optB86b-vdW run on CHfN3Ti3 (space group R3m, rhombohedral), neutral V_N (site 3 of 3), 32-atom cell, from the pure elements (remark: doubtful: it includes the strain energy of another functional's geometry) finished: energy of formation = 3.1 eV
PBEsol run on MgHfO3 (space group R3c), neutral O interstitial, 40-atom cell, from the pure elements finished: energy of formation = 1.4 eV
PBEsol run on α-Si3N4 (space group P31c), neutral N vacancy (site 2 of 4), 28-atom cell, N-rich (remark: doubtful) finished: energy of formation = 5.6 eV
r2SCAN+rVV10 run on S2Sb2SnTe2 (space group R-3m, rhombohedral), neutral Sn_Te, 28-atom cell, from the pure elements (remark: doubtful: it includes the strain energy of another functional's geometry) finished: energy of formation = -1.0 eV
LDA run on AlInN3Y (space group P3m1, trigonal), neutral V_N (next to 3 Al and 3 Y), 24-atom cell, from the pure elements (remark: doubtful: it includes the strain energy of another functional's geometry) finished: energy of formation = 4.2 eV
PBEsol run on HfZr2TiO8 (space group I-4), neutral Cu interstitial, 24-atom cell, from the pure elements (remark: doubtful: it includes the strain energy of another functional's geometry) finished: energy of formation = 4.1 eV
SevenNet-l3i5 (machine-learned potential) run on ordered Ge0.75Si0.25O2 (space group P2/m, monoclinic), neutral V_Ge (site 2 of 2), 48-atom cell, from the pure elements finished: energy of formation = 11.2 eV
optB86b-vdW run on ordered GeS0.25Se0.5Te0.25 (space group Pm, monoclinic), neutral S_Se (site 1 of 2), 32-atom cell, from the pure elements (remark: doubtful: it includes the strain energy of another functional's geometry) finished: energy of formation = -0.2 eV
revPBE run on ScVSi2S2 (space group P4mm), neutral V vacancy, 24-atom cell, from the pure elements (remark: doubtful: it includes the strain energy of another functional's geometry) finished: energy of formation = 2.1 eV
PBE run on marcasite iron disulfide, neutral H_i, 24-atom cell, S-rich finished: energy of formation = 1.9 eV
r²SCAN run on Pd6AlBBi (space group P-6), neutral Pd vacancy (10-fold site), 27-atom cell, from the pure elements finished: energy of formation = 1.4 eV
SevenNet-0 (machine-learned potential) run on A-type yttrium oxide (space group P-3m1, trigonal), neutral V_O (4-fold site), under +1% of biaxial strain in the (0001) plane, 30-atom cell, O-rich finished: energy of formation = 7.2 eV
optB88-vdW run on graphite (carbon) (space group P6_3/mmc, hexagonal), neutral F_i, 36-atom cell, from the pure elements (remark: doubtful: it includes the strain energy of another functional's geometry) finished: energy of formation = 0.3 eV
r²SCAN run on SrHfO3 (strontium hafnate) (space group Pnma, orthorhombic), neutral V_Sr, 40-atom cell, from the pure elements finished: energy of formation = 9.8 eV
PET-OMat-S+D3(BJ) (machine-learned potential) run on ordered InSe0.75S0.25 (space group P3m1, trigonal), neutral V_In (site 2 of 4), 32-atom cell, from the pure elements finished: energy of formation = 2.3 eV
LAK run on ordered Si0.5Ge0.5 (space group Iba2, orthorhombic), neutral Ge_i, 32-atom cell, Si-rich (remark: doubtful: it includes the strain energy of another functional's geometry) finished: energy of formation = 3.8 eV